Calculated properties

| formula | space group | method | calculated density [g/cm^3] | formation energy ΔE$_{cp}$ relative to the most competing phases [meV per atom] | energy of cohesion [eV/atom] |
|---|---|---|---|---|---|
| tetragonal AgCuCdSiSe$_{4}$ | I$\bar{4}$, #82 | DFT-r2SCAN | 5.45 | 11 | 3.28 |